## potassium hexachlorotungstate(IV) (space group Fm3̄m, cubic), -0.5% biaxial strain in the (001) plane
DFT-r2SCAN results
crystallographic density Dx: 3.392 g/cm³
mean nearest-neighbour distance: 2.606 Å
minimum distance from Cl to its nearest neighbors: 2.366 Å
longest Cl bond length in the first coordination shell: 2.371 Å
strain along the (001) plane normal: 0.581 %

## Al3NAs2 (space group Imm2)
DFT-PBEsol results
crystallographic density Dx: 3.814 g/cm³
mean nearest-neighbour distance: 2.097 Å
unit-cell parameter a: 3.690 Å
lattice parameter b: 11.24 Å
c-axis lattice parameter: 5.136 Å
average distance from the N site to its 4 nearest neighbors: 1.981 Å

## B2 TiRu (space group Pm-3m), -2.4% uniaxial strain along [110]
DFT-PBE results
crystallographic density Dx: 8.542 g/cm³
mean nearest-neighbour distance: 2.628 Å
minimum distance from Ru to its nearest neighbors: 2.628 Å
longest Ru bond length in the first coordination shell: 2.691 Å
mean transverse normal strain: 0.776 %

## Cd₄Hg₂S₃Se₃ (space group P3m1, trigonal)
DFT-r2SCAN results
crystallographic density Dx: 5.970 g/cm³
mean nearest-neighbour distance: 2.586 Å
unit-cell parameter a: 4.267 Å
c-axis lattice parameter: 20.89 Å
average distance from the Hg site to its 4 nearest neighbors: 2.624 Å

## CrMoN₂ (space group Pmma, orthorhombic)
DFT-PBEsol results
remark: doubtful: the cells may differ in a second way, such as a distortion that only some of them made, so their differences needn't come from the stated change
crystallographic density Dx: 8.224 g/cm³
mean nearest-neighbour distance: 2.065 Å

## A15 Ta₃Si (space group Pm3̄n, cubic)
DFT-PBEsol results
crystallographic density Dx: 14.49 g/cm³
mean nearest-neighbour distance: 2.614 Å
unit-cell parameter a: 5.077 Å
average distance from the Ta site to its 14 nearest neighbors: 2.950 Å
measured: Ta3Si (PTi3 type, P42/n): density 14.11 g/cm³

## PbHgSSe (space group P4/mmm, tetragonal)
DFT-r2SCAN results
crystallographic density Dx: 8.553 g/cm³
mean nearest-neighbour distance: 2.904 Å
unit-cell parameter a: 4.106 Å
c-axis lattice parameter: 5.973 Å
average distance from the Hg site to its 6 nearest neighbors: 2.931 Å

## Sb₂VFeO₆ (space group R3, rhombohedral)
DFT-PBEsol results
remark: not the ground state
crystallographic density Dx: 6.006 g/cm³
mean nearest-neighbour distance: 1.956 Å
unit-cell parameter a: 5.580 Å
c-axis lattice parameter: 13.73 Å
average distance from the V site to its 6 nearest neighbors: 1.970 Å

## fcc ruthenium
DFT-PBEsol results
crystallographic density Dx: 12.56 g/cm³
mean nearest-neighbour distance: 2.664 Å
unit-cell parameter a: 3.767 Å
minimum Ru–neighbor distance d_min: 2.664 Å
measured: Ru (hcp, P63/mmc): density 12.3 g/cm³ (300 K)

## Co₆TaGeSi (space group P6̄, hexagonal)
DFT-PBEsol results
crystallographic density Dx: 10.25 g/cm³
mean nearest-neighbour distance: 2.379 Å
unit-cell parameter a: 6.706 Å
c-axis lattice parameter: 2.643 Å
Co-site bond distance averaged over the first neighbor shell: 2.529 Å

## wurtzite indium arsenide (space group P6₃mc, hexagonal)
DFT-r2SCAN results
crystallographic density Dx: 5.530 g/cm³
mean nearest-neighbour distance: 2.643 Å
unit-cell parameter a: 4.311 Å
c-axis lattice parameter: 7.081 Å
average distance from the As site to its 4 nearest neighbors: 2.645 Å
measured: a = 4.274 Å (wurtzite); InAs (F-43m): density 5.67 g/cm³

## LaVSe4 (space group P-6m2)
PBE+D3(BJ) results
crystallographic density Dx: 5.685 g/cm³
mean nearest-neighbour distance: 2.769 Å
unit-cell parameter a: 3.923 Å
c-axis lattice parameter: 11.08 Å
average distance from the La site to its 6 nearest neighbors: 2.939 Å

## VFeGe (space group P6̄2m, hexagonal)
DFT-PBEsol results
crystallographic density Dx: 7.891 g/cm³
mean nearest-neighbour distance: 2.399 Å
unit-cell parameter a: 6.348 Å
c-axis lattice parameter: 3.246 Å
average distance from the V site to its 11 nearest neighbors: 2.647 Å

## Hg₅S₃SeTe (space group Imm2, orthorhombic)
DFT-r2SCAN results
crystallographic density Dx: 7.579 g/cm³
mean nearest-neighbour distance: 2.629 Å
unit-cell parameter a: 4.350 Å
lattice parameter b: 4.351 Å
c-axis lattice parameter: 30.23 Å
average distance from the Hg site to its 4 nearest neighbors: 2.651 Å

## HgMnS₂ (space group Cm, monoclinic)
DFT-PBEsol results
crystallographic density Dx: 5.894 g/cm³
mean nearest-neighbour distance: 2.386 Å
unit-cell parameter a: 6.803 Å
lattice parameter b: 4.016 Å
c-axis lattice parameter: 6.594 Å
lattice parameter β (conventional cell): 90.95 degrees

## CdBi₄Te₇ (space group P3̄m1, trigonal)
rev-vdW-DF2 results
crystallographic density Dx: 7.587 g/cm³
mean nearest-neighbour distance: 3.089 Å
unit-cell parameter a: 4.420 Å
c-axis lattice parameter: 23.82 Å
average distance from the Cd site to its 6 nearest neighbors: 3.044 Å

## Nb2Zr2C3N (space group R-3m)
DFT-PBEsol results
crystallographic density Dx: 7.424 g/cm³
mean nearest-neighbour distance: 2.253 Å
unit-cell parameter a: 3.213 Å
c-axis lattice parameter: 31.40 Å
average distance from the Nb site to its 6 nearest neighbors: 2.229 Å

## Ga₂SbAs (space group P3m1, trigonal)
DFT-PBEsol results
crystallographic density Dx: 5.446 g/cm³
mean nearest-neighbour distance: 2.520 Å
unit-cell parameter a: 4.157 Å
c-axis lattice parameter: 13.70 Å
average distance from the Sb site to its 4 nearest neighbors: 2.605 Å

## lithium fluoride (space group I4/mmm, tetragonal)
rev-vdW-DF2 results
crystallographic density Dx: 2.015 g/cm³
mean nearest-neighbour distance: 1.950 Å
unit-cell parameter a: 2.756 Å
average distance from the F site to its 5 nearest neighbors: 1.970 Å
measured: LiF (NaCl type, Fm-3m): density 2.64 g/cm³

## Pt2S3Se (space group P3m1)
PBE+D3(BJ) results
crystallographic density Dx: 8.185 g/cm³
mean nearest-neighbour distance: 2.415 Å
unit-cell parameter a: 3.595 Å
c-axis lattice parameter: 20.50 Å
average distance from the Pt site to its 6 nearest neighbors: 2.422 Å

## Sn₆C₅Ge (space group P3m1, trigonal)
rev-vdW-DF2 results
crystallographic density Dx: 6.486 g/cm³
mean nearest-neighbour distance: 2.243 Å
unit-cell parameter a: 3.641 Å
c-axis lattice parameter: 18.84 Å
Sn-site bond distance averaged over the first neighbor shell: 2.217 Å

## GeScSb₃Te₇ (space group P3m1, trigonal)
rev-vdW-DF2 results
crystallographic density Dx: 6.120 g/cm³
mean nearest-neighbour distance: 2.978 Å
unit-cell parameter a: 4.254 Å
c-axis lattice parameter: 23.82 Å
average distance from the Sc site to its 6 nearest neighbors: 2.957 Å

## spinel cobalt chromite (space group Fd3̄m, cubic), -0.8% biaxial strain in the (001) plane
DFT-PBEsol results
crystallographic density Dx: 5.297 g/cm³
mean nearest-neighbour distance: 1.961 Å
minimum distance from Co to its nearest neighbors: 1.952 Å
longest Co bond length in the first coordination shell: 1.952 Å
strain along the (001) plane normal: 0.959 %
measured: unstrained CoCr2O4 (cubic, Fd-3m): density 5.14 g/cm³

## Rb₂Sn₂H₅Br (space group P4/mmm, tetragonal)
DFT-PBE results
crystallographic density Dx: 3.603 g/cm³
mean nearest-neighbour distance: 2.473 Å
unit-cell parameter a: 4.571 Å
c-axis lattice parameter: 10.88 Å
average distance from the Sn site to its 5 nearest neighbors: 2.243 Å

## rocksalt cadmium telluride
DFT-PBE results
crystallographic density Dx: 6.918 g/cm³
mean nearest-neighbour distance: 3.065 Å
unit-cell parameter a: 6.131 Å
average distance from the Cd site to its 6 nearest neighbors: 3.065 Å
measured: CdTe (cubic, F-43m): density 5.86 g/cm³

## Li₂Zn₂NP (space group R3m, rhombohedral)
DFT-PBEsol results
crystallographic density Dx: 4.235 g/cm³
mean nearest-neighbour distance: 2.173 Å
unit-cell parameter a: 3.772 Å
c-axis lattice parameter: 18.10 Å
Zn-site bond distance averaged over the first neighbor shell: 2.411 Å

## Mg₄HfN₄ (space group P4̄3m, cubic)
DFT-PBE results
crystallographic density Dx: 4.622 g/cm³
mean nearest-neighbour distance: 2.118 Å
unit-cell parameter a: 4.921 Å
average distance from the Hf site to its 4 nearest neighbors: 2.154 Å

## silver selenide (space group I4/mmm, tetragonal)
DFT (LDA) results
crystallographic density Dx: 8.147 g/cm³
mean nearest-neighbour distance: 2.693 Å
unit-cell parameter a: 4.466 Å
c-axis lattice parameter: 6.023 Å
minimum Ag–neighbor distance d_min: 2.693 Å
measured: Ag2Se (P212121): density 8 g/cm³

## delta-molybdenum monocarbide
DFT-PBE results
crystallographic density Dx: 8.597 g/cm³
mean nearest-neighbour distance: 2.185 Å
unit-cell parameter a: 4.369 Å
average distance from the Mo site to its 6 nearest neighbors: 2.185 Å
measured: density 9.15 g/cm³ (fcc), a = 4.273 Å (Fm-3m, 298 K)

## Mg2HfO4 (space group Imma)
DFT-PBEsol results
crystallographic density Dx: 5.880 g/cm³
mean nearest-neighbour distance: 2.033 Å
unit-cell parameter a: 6.047 Å
c-axis lattice parameter: 8.676 Å

## β-tin nitride
DFT-PBE results
crystallographic density Dx: 5.696 g/cm³
mean nearest-neighbour distance: 2.052 Å
unit-cell parameter a: 8.940 Å
c-axis lattice parameter: 3.472 Å
average distance from the Sn site to its 4 nearest neighbors: 2.060 Å
measured: Sn3N4 (γ, spinel, Fd-3m): density 7.42 g/cm³

## TiSnSe₄ (space group P3m1, trigonal)
PBE+D3(BJ) results
crystallographic density Dx: 5.689 g/cm³
mean nearest-neighbour distance: 2.636 Å
unit-cell parameter a: 3.680 Å
c-axis lattice parameter: 12.01 Å
average distance from the Se site to its 3 nearest neighbors: 2.637 Å